Simulation summary

* magnesium metagermanate in Pbca: HSE06, on the structure from r²SCAN optical dielectric constant ε_∞ calculated with HSE06 2.99
* Ag2O3 in Fdd2: HSE06, on the structure from r²SCAN optical dielectric constant ε_∞ calculated with HSE06 8.76
* AgCu₂TaS₄ in P-42m: HSE06, on the structure from r²SCANh optical dielectric constant ε_∞ calculated with HSE06 4.79
* HgP2 in P-3m1: HSE06, on the structure from r²SCAN+D4 optical dielectric constant ε_∞ calculated with HSE06 18.97